Relaxed structures from a DFT study of P on Ge's site at the 90° Shockley partial in Ge (Fd-3m)

They can include metastable forms and reference structures, such as a clean host or a free molecule. Learned potentials proposed many of the starting structures, and made any amorphous part.

The defect in the dipole's cell (Ge575P, charge +1), relaxed in r2SCAN:
576
Lattice="19.6666 -19.7399 -0.006 21.9507 19.7399 -0.0039 0 0 16.0607" pbc="T T T"
Ge 17.188 -13.556 0.049
Ge 24.105 -13.559 0.039
Ge 19.5 -12.735 0.037
Ge 26.372 -12.689 0.028
Ge 12.457 -10.278 0.035
Ge 19.463 -10.273 -0.007
Ge 14.797 -9.446 -0.001
Ge 32.081 6.056 0.043
Ge 34.414 6.958 0.049
Ge 27.416 9.45 0.001
Ge 29.753 10.289 0.033
Ge 15.836 12.704 0.032
Ge 22.711 12.746 0.039
Ge 18.104 13.57 0.042
Ge 25.024 13.565 0.049
Ge 21.938 -16.856 0.101
Ge 17.295 -16.016 0.093
Ge 7.8 -6.946 0.057
Ge 10.131 -6.041 0.051
Ge 10.119 -3.517 0.073
Ge 33.166 -3.005 0.114
Ge 5.276 -2.87 0.116
Ge 36.939 2.882 0.106
Ge 9.039 3.029 0.115
Ge 32.098 3.535 0.062
Ge 4.54 3.728 0.101
Ge 18.003 16.022 0.099
Ge 24.92 16.027 0.095
Ge 20.273 16.866 0.105
Ge 39.631 -0.413 0.194
Ge 2.585 0.423 0.203
Ge 4.94 -0.409 0.269
Ge 37.279 0.424 0.26
Ge 32.735 -0.622 0.543
Ge 9.485 0.651 0.549
Ge 30.317 -0.68 1.502
Ge 11.862 0.669 1.491
Ge 16.447 -0.412 1.762
Ge 23.414 -0.407 1.834
Ge 18.808 0.417 1.824
Ge 25.783 0.436 1.754
Ge 29.775 -10.225 1.934
Ge 32.087 -7.086 1.929
Ge 25.224 -6.99 1.938
Ge 20.665 -6.161 1.941
Ge 27.525 -6.192 1.915
Ge 27.575 -3.753 1.87
Ge 20.774 -3.699 1.899
Ge 13.728 -3.628 1.898
Ge 29.889 -3.061 1.888
Ge 16.132 -2.862 1.891
Ge 23.109 -2.857 1.885
Ge 19.096 2.869 1.887
Ge 26.063 2.881 1.885
Ge 12.306 3.05 1.862
Ge 28.466 3.617 1.879
Ge 21.428 3.713 1.896
Ge 14.618 3.758 1.875
Ge 14.676 6.197 1.917
Ge 21.539 6.174 1.94
Ge 16.976 7.001 1.94
Ge 23.869 7 1.949
Ge 10.12 7.101 1.935
Ge 12.431 10.238 1.939
Ge 22.957 -12.731 2.04
Ge 15.973 -10.269 2.011
Ge 22.916 -10.276 1.993
Ge 18.302 -9.452 1.996
Ge 11.289 -9.423 2.044
Ge 25.207 -9.435 1.98
Ge 18.334 -6.987 1.952
Ge 11.303 -6.912 2.046
Ge 34.357 -6.24 2.039
Ge 13.662 -6.114 1.959
Ge 28.551 6.111 1.966
Ge 7.849 6.256 2.047
Ge 30.906 6.917 2.039
Ge 16.998 9.446 1.982
Ge 30.919 9.43 2.042
Ge 23.906 9.464 1.996
Ge 19.289 10.287 1.994
Ge 26.236 10.278 2.009
Ge 19.253 12.742 2.042
Ge 18.484 -16.847 2.109
Ge 20.774 -16.017 2.1
Ge 13.675 -13.58 2.066
Ge 20.665 -13.561 2.051
Ge 16.001 -12.741 2.051
Ge 6.587 -6.146 2.069
Ge 34.296 -3.807 2.108
Ge 6.507 -3.671 2.11
Ge 36.523 -2.887 2.112
Ge 8.825 -2.768 2.12
Ge 33.397 2.787 2.105
Ge 5.688 2.895 2.12
Ge 35.715 3.687 2.102
Ge 7.909 3.824 2.111
Ge 26.213 12.752 2.051
Ge 21.546 13.571 2.053
Ge 21.439 16.028 2.103
Ge 23.73 16.857 2.111
Ge 1.473 -0.419 2.205
Ge 40.741 0.429 2.197
Ge 36.178 -0.435 2.293
Ge 6.049 0.443 2.301
Ge 8.43 -0.325 2.486
Ge 33.806 0.353 2.464
Ge 12.928 -0.31 3.573
P 29.251 0.311 3.573
Ge 15.326 0.427 3.745
Ge 19.925 -0.418 3.837
Ge 26.889 -0.409 3.753
Ge 22.279 0.433 3.836
Ge 28.628 -9.447 3.944
Ge 28.629 -7.029 3.927
Ge 30.945 -6.334 3.929
Ge 24.119 -6.143 3.941
Ge 30.957 -3.934 3.907
Ge 17.279 -3.699 3.905
Ge 24.217 -3.68 3.898
Ge 19.64 -2.873 3.901
Ge 26.55 -2.871 3.877
Ge 12.558 -2.76 3.897
Ge 29.634 2.733 3.883
Ge 15.667 2.874 3.874
Ge 22.559 2.887 3.9
Ge 17.985 3.7 3.898
Ge 24.917 3.713 3.902
Ge 11.257 3.933 3.895
Ge 18.088 6.159 3.942
Ge 11.261 6.335 3.931
Ge 13.575 7.038 3.929
Ge 13.578 9.457 3.949
Ge 26.372 -12.691 4.043
Ge 19.464 -10.272 4.009
Ge 26.338 -10.257 3.992
Ge 14.793 -9.453 4.014
Ge 21.776 -9.445 3.996
Ge 14.822 -6.966 3.971
Ge 21.806 -6.983 3.953
Ge 17.177 -6.166 3.954
Ge 25.024 6.178 3.952
Ge 20.398 6.998 3.953
Ge 27.379 6.971 3.967
Ge 20.432 9.458 3.997
Ge 27.414 9.457 4.012
Ge 15.867 10.268 3.994
Ge 22.743 10.285 4.009
Ge 29.753 10.29 4.047
Ge 15.837 12.703 4.046
Ge 21.938 -16.856 4.117
Ge 17.296 -16.017 4.109
Ge 17.188 -13.556 4.064
Ge 24.105 -13.559 4.055
Ge 19.501 -12.735 4.053
Ge 12.45 -10.288 4.05
Ge 7.799 -6.945 4.071
Ge 10.131 -6.041 4.066
Ge 10.119 -3.518 4.088
Ge 33.166 -3.01 4.128
Ge 5.275 -2.87 4.131
Ge 36.94 2.879 4.124
Ge 9.039 3.029 4.131
Ge 32.102 3.494 4.084
Ge 4.54 3.728 4.117
Ge 32.065 6.035 4.06
Ge 34.407 6.942 4.065
Ge 22.711 12.746 4.054
Ge 18.104 13.568 4.057
Ge 25.023 13.566 4.064
Ge 18.006 16.02 4.114
Ge 24.92 16.027 4.11
Ge 20.275 16.865 4.119
Ge 39.629 -0.414 4.211
Ge 2.585 0.423 4.219
Ge 4.94 -0.41 4.285
Ge 37.274 0.42 4.282
Ge 32.724 -0.62 4.522
Ge 9.486 0.65 4.564
Ge 30.338 -0.613 5.458
Ge 11.862 0.668 5.506
Ge 16.446 -0.413 5.777
Ge 23.403 -0.407 5.829
Ge 18.808 0.417 5.84
Ge 25.767 0.438 5.794
Ge 32.089 -7.092 5.947
Ge 27.529 -6.191 5.93
Ge 27.584 -3.751 5.897
Ge 20.772 -3.7 5.912
Ge 13.728 -3.629 5.913
Ge 29.886 -3.019 5.858
Ge 16.131 -2.862 5.906
Ge 23.106 -2.857 5.903
Ge 19.096 2.869 5.902
Ge 26.063 2.883 5.906
Ge 12.306 3.05 5.878
Ge 28.468 3.617 5.918
Ge 21.428 3.713 5.913
Ge 14.618 3.757 5.891
Ge 14.676 6.197 5.933
Ge 15.971 -10.271 6.026
Ge 22.917 -10.275 6.009
Ge 29.774 -10.226 5.95
Ge 18.301 -9.454 6.011
Ge 25.208 -9.434 5.995
Ge 18.333 -6.988 5.967
Ge 25.227 -6.989 5.954
Ge 20.664 -6.162 5.956
Ge 13.662 -6.115 5.974
Ge 28.549 6.114 5.959
Ge 21.539 6.174 5.955
Ge 16.976 7.001 5.955
Ge 23.869 7 5.966
Ge 10.119 7.1 5.951
Ge 16.998 9.446 5.998
Ge 23.905 9.465 6.011
Ge 12.431 10.234 5.956
Ge 19.289 10.287 6.01
Ge 26.236 10.278 6.024
Ge 18.483 -16.847 6.125
Ge 20.774 -16.017 6.116
Ge 13.672 -13.586 6.083
Ge 20.664 -13.561 6.067
Ge 15.998 -12.744 6.066
Ge 22.957 -12.731 6.056
Ge 11.288 -9.424 6.059
Ge 11.303 -6.913 6.06
Ge 34.358 -6.244 6.053
Ge 6.587 -6.146 6.085
Ge 34.301 -3.811 6.121
Ge 6.507 -3.671 6.125
Ge 36.525 -2.888 6.127
Ge 8.825 -2.768 6.135
Ge 33.391 2.771 6.137
Ge 5.688 2.895 6.135
Ge 35.709 3.68 6.116
Ge 7.909 3.824 6.127
Ge 7.849 6.255 6.062
Ge 30.905 6.916 6.056
Ge 30.919 9.429 6.054
Ge 19.252 12.742 6.058
Ge 26.213 12.752 6.065
Ge 21.546 13.571 6.068
Ge 21.438 16.027 6.119
Ge 23.729 16.856 6.127
Ge 1.472 -0.419 6.22
Ge 40.741 0.429 6.212
Ge 36.152 -0.44 6.305
Ge 6.049 0.443 6.316
Ge 8.43 -0.325 6.502
Ge 33.766 0.329 6.489
Ge 12.928 -0.31 7.589
Ge 29.259 0.341 7.582
Ge 26.873 -0.419 7.771
Ge 15.327 0.428 7.76
Ge 28.631 -7.024 7.943
Ge 30.941 -6.308 7.931
Ge 30.949 -3.899 7.898
Ge 17.281 -3.697 7.919
Ge 24.214 -3.689 7.914
Ge 19.642 -2.871 7.916
Ge 26.532 -2.864 7.892
Ge 12.559 -2.761 7.912
Ge 19.931 -0.418 7.85
Ge 22.288 0.431 7.85
Ge 29.653 2.78 7.917
Ge 15.667 2.874 7.89
Ge 22.561 2.885 7.915
Ge 17.985 3.7 7.914
Ge 24.918 3.713 7.924
Ge 11.257 3.933 7.911
Ge 11.261 6.335 7.947
Ge 13.575 7.038 7.946
Ge 19.463 -10.274 8.024
Ge 26.339 -10.255 8.007
Ge 14.796 -9.447 8.029
Ge 21.774 -9.447 8.011
Ge 28.629 -9.444 7.959
Ge 14.825 -6.963 7.986
Ge 21.803 -6.986 7.968
Ge 17.178 -6.163 7.969
Ge 24.114 -6.148 7.956
Ge 18.088 6.159 7.958
Ge 25.026 6.177 7.967
Ge 20.399 6.998 7.969
Ge 27.384 6.963 7.979
Ge 13.578 9.456 7.966
Ge 20.432 9.458 8.012
Ge 27.416 9.451 8.023
Ge 15.867 10.268 8.01
Ge 22.743 10.284 8.024
Ge 21.938 -16.856 8.132
Ge 17.292 -16.018 8.123
Ge 17.187 -13.557 8.08
Ge 24.105 -13.559 8.07
Ge 19.499 -12.736 8.068
Ge 26.372 -12.689 8.058
Ge 12.456 -10.28 8.066
Ge 7.799 -6.946 8.086
Ge 10.131 -6.041 8.08
Ge 10.119 -3.518 8.102
Ge 33.174 -3.015 8.142
Ge 5.275 -2.87 8.147
Ge 36.936 2.879 8.139
Ge 9.039 3.029 8.146
Ge 32.094 3.532 8.098
Ge 4.54 3.728 8.132
Ge 32.079 6.053 8.077
Ge 34.411 6.956 8.081
Ge 29.753 10.288 8.062
Ge 15.836 12.703 8.062
Ge 22.711 12.746 8.07
Ge 18.104 13.569 8.073
Ge 25.023 13.565 8.079
Ge 18.004 16.021 8.131
Ge 24.919 16.027 8.126
Ge 20.272 16.865 8.134
Ge 39.621 -0.414 8.222
Ge 2.584 0.422 8.234
Ge 4.939 -0.41 8.3
Ge 37.262 0.419 8.29
Ge 32.723 -0.64 8.573
Ge 9.486 0.651 8.58
Ge 30.348 -0.657 9.504
Ge 11.863 0.669 9.522
Ge 16.449 -0.412 9.791
Ge 25.757 0.429 9.8
Ge 27.526 -6.185 9.945
Ge 20.773 -3.7 9.928
Ge 27.586 -3.746 9.905
Ge 13.73 -3.627 9.928
Ge 29.896 -3.034 9.886
Ge 16.133 -2.861 9.921
Ge 23.105 -2.857 9.918
Ge 23.399 -0.405 9.855
Ge 18.811 0.417 9.854
Ge 19.097 2.869 9.917
Ge 26.074 2.877 9.92
Ge 12.306 3.05 9.893
Ge 28.475 3.644 9.93
Ge 21.429 3.711 9.928
Ge 14.618 3.758 9.907
Ge 14.676 6.198 9.949
Ge 15.972 -10.269 10.041
Ge 22.916 -10.276 10.023
Ge 29.774 -10.223 9.965
Ge 18.302 -9.453 10.026
Ge 25.207 -9.434 10.01
Ge 32.083 -7.078 9.954
Ge 18.334 -6.987 9.982
Ge 25.226 -6.989 9.969
Ge 20.664 -6.162 9.971
Ge 13.664 -6.113 9.989
Ge 28.547 6.127 9.986
Ge 21.54 6.173 9.97
Ge 16.976 7.002 9.971
Ge 23.87 6.999 9.981
Ge 10.119 7.102 9.966
Ge 16.997 9.447 10.014
Ge 23.906 9.464 10.026
Ge 12.428 10.245 9.967
Ge 19.289 10.287 10.026
Ge 26.238 10.275 10.038
Ge 18.481 -16.848 10.139
Ge 20.772 -16.018 10.13
Ge 13.674 -13.582 10.098
Ge 20.663 -13.562 10.082
Ge 15.999 -12.742 10.081
Ge 22.956 -12.732 10.07
Ge 11.29 -9.42 10.074
Ge 11.304 -6.91 10.076
Ge 34.357 -6.244 10.07
Ge 6.588 -6.147 10.099
Ge 34.3 -3.814 10.137
Ge 6.507 -3.671 10.14
Ge 36.521 -2.884 10.143
Ge 33.387 2.783 10.145
Ge 35.706 3.684 10.132
Ge 7.909 3.825 10.142
Ge 7.849 6.256 10.077
Ge 30.906 6.924 10.071
Ge 30.921 9.433 10.071
Ge 19.252 12.742 10.075
Ge 26.214 12.75 10.079
Ge 21.545 13.571 10.084
Ge 21.437 16.028 10.134
Ge 23.728 16.855 10.142
Ge 8.826 -2.769 10.15
Ge 1.468 -0.42 10.234
Ge 40.735 0.428 10.224
Ge 5.688 2.895 10.15
Ge 36.16 -0.433 10.326
Ge 6.049 0.443 10.331
Ge 8.43 -0.325 10.516
Ge 33.781 0.342 10.507
Ge 12.931 -0.31 11.604
Ge 29.279 0.327 11.603
Ge 26.883 -0.417 11.775
Ge 15.331 0.428 11.776
Ge 30.95 -3.916 11.919
Ge 17.281 -3.697 11.935
Ge 24.216 -3.689 11.927
Ge 19.641 -2.872 11.932
Ge 26.533 -2.861 11.902
Ge 12.56 -2.76 11.928
Ge 19.927 -0.418 11.869
Ge 22.279 0.431 11.868
Ge 29.654 2.775 11.923
Ge 15.669 2.874 11.905
Ge 22.563 2.885 11.931
Ge 17.987 3.699 11.929
Ge 24.922 3.711 11.933
Ge 11.257 3.934 11.926
Ge 19.463 -10.274 12.039
Ge 26.338 -10.256 12.022
Ge 14.796 -9.446 12.044
Ge 21.774 -9.447 12.026
Ge 28.627 -9.443 11.974
Ge 14.825 -6.962 12.001
Ge 21.803 -6.986 11.983
Ge 28.629 -7.024 11.956
Ge 30.943 -6.318 11.954
Ge 17.179 -6.163 11.984
Ge 24.113 -6.148 11.97
Ge 18.09 6.159 11.973
Ge 25.028 6.177 11.983
Ge 11.26 6.337 11.961
Ge 13.573 7.044 11.96
Ge 20.4 6.997 11.984
Ge 27.381 6.974 11.998
Ge 13.574 9.465 11.979
Ge 20.433 9.457 12.028
Ge 27.415 9.457 12.043
Ge 15.866 10.27 12.027
Ge 22.744 10.284 12.039
Ge 21.937 -16.856 12.146
Ge 17.293 -16.017 12.138
Ge 17.187 -13.556 12.094
Ge 24.105 -13.559 12.085
Ge 19.499 -12.735 12.083
Ge 26.371 -12.69 12.073
Ge 12.457 -10.278 12.081
Ge 7.8 -6.944 12.102
Ge 10.132 -6.04 12.096
Ge 10.12 -3.517 12.118
Ge 32.091 3.535 12.11
Ge 4.539 3.728 12.146
Ge 32.08 6.056 12.09
Ge 34.413 6.958 12.095
Ge 29.754 10.291 12.078
Ge 15.835 12.704 12.079
Ge 22.711 12.745 12.085
Ge 18.102 13.571 12.088
Ge 25.024 13.562 12.095
Ge 18.001 16.023 12.146
Ge 24.92 16.025 12.141
Ge 33.169 -3.014 12.154
Ge 5.275 -2.871 12.161
Ge 39.626 -0.413 12.241
Ge 2.583 0.422 12.247
Ge 36.937 2.881 12.153
Ge 9.039 3.029 12.161
Ge 20.272 16.866 12.151
Ge 4.939 -0.41 12.314
Ge 37.271 0.422 12.308
Ge 32.726 -0.636 12.587
Ge 9.487 0.651 12.594
Ge 30.354 -0.658 13.541
Ge 11.863 0.669 13.536
Ge 16.45 -0.412 13.81
Ge 25.757 0.428 13.802
Ge 20.773 -3.7 13.943
Ge 27.584 -3.746 13.916
Ge 13.73 -3.627 13.944
Ge 29.894 -3.035 13.901
Ge 16.134 -2.861 13.937
Ge 23.106 -2.857 13.93
Ge 23.399 -0.405 13.868
Ge 18.813 0.416 13.873
Ge 19.097 2.869 13.933
Ge 26.074 2.876 13.932
Ge 12.306 3.051 13.908
Ge 28.476 3.642 13.933
Ge 21.429 3.711 13.943
Ge 14.618 3.759 13.92
Ge 22.917 -10.276 14.038
Ge 29.774 -10.223 13.98
Ge 18.302 -9.452 14.041
Ge 25.207 -9.434 14.025
Ge 32.083 -7.077 13.978
Ge 18.334 -6.987 13.997
Ge 25.226 -6.99 13.982
Ge 20.664 -6.162 13.986
Ge 27.526 -6.185 13.959
Ge 13.664 -6.112 14.004
Ge 28.547 6.126 14
Ge 14.676 6.199 13.962
Ge 21.541 6.173 13.987
Ge 16.976 7.002 13.986
Ge 23.871 6.999 13.996
Ge 10.119 7.103 13.981
Ge 16.998 9.447 14.028
Ge 23.906 9.463 14.042
Ge 12.428 10.245 13.987
Ge 19.289 10.287 14.04
Ge 20.774 -16.017 14.145
Ge 13.675 -13.58 14.112
Ge 20.664 -13.561 14.097
Ge 16 -12.741 14.096
Ge 22.957 -12.731 14.086
Ge 15.973 -10.268 14.056
Ge 11.29 -9.419 14.089
Ge 11.304 -6.909 14.091
Ge 34.356 -6.239 14.087
Ge 6.588 -6.147 14.115
Ge 35.708 3.686 14.146
Ge 7.849 6.257 14.092
Ge 30.906 6.924 14.084
Ge 30.921 9.434 14.086
Ge 26.238 10.275 14.057
Ge 19.252 12.742 14.088
Ge 26.214 12.749 14.098
Ge 21.546 13.571 14.099
Ge 21.437 16.027 14.149
Ge 18.483 -16.847 14.154
Ge 34.296 -3.807 14.151
Ge 6.507 -3.671 14.155
Ge 36.52 -2.882 14.159
Ge 8.826 -2.768 14.165
Ge 1.472 -0.42 14.249
Ge 40.742 0.429 14.24
Ge 33.388 2.786 14.153
Ge 5.688 2.895 14.165
Ge 7.909 3.825 14.157
Ge 23.729 16.856 14.157
Ge 36.165 -0.431 14.342
Ge 6.049 0.443 14.345
Ge 8.43 -0.325 14.531
Ge 33.786 0.347 14.516
Ge 12.928 -0.31 15.619
Ge 29.265 0.337 15.628
Ge 26.877 -0.42 15.78
Ge 15.327 0.428 15.79
Ge 30.943 -3.902 15.941
Ge 24.215 -3.689 15.941
Ge 19.643 -2.871 15.947
Ge 26.533 -2.864 15.914
Ge 12.559 -2.76 15.943
Ge 19.935 -0.418 15.888
Ge 22.293 0.43 15.888
Ge 29.658 2.781 15.93
Ge 15.668 2.875 15.92
Ge 22.562 2.884 15.947
Ge 17.986 3.7 15.943
Ge 24.918 3.712 15.941
Ge 11.257 3.934 15.941
Ge 26.338 -10.255 16.037
Ge 21.774 -9.446 16.041
Ge 28.628 -9.443 15.99
Ge 14.825 -6.962 16.017
Ge 21.803 -6.986 15.998
Ge 28.628 -7.023 15.97
Ge 30.94 -6.31 15.977
Ge 17.179 -6.163 16
Ge 24.114 -6.148 15.985
Ge 17.282 -3.696 15.951
Ge 18.089 6.159 15.987
Ge 25.027 6.176 15.999
Ge 11.261 6.335 15.976
Ge 13.575 7.039 15.975
Ge 20.399 6.997 15.998
Ge 27.385 6.961 16.018
Ge 13.577 9.459 15.994
Ge 20.432 9.458 16.042
Ge 15.867 10.27 16.041
Ge 22.743 10.284 16.054
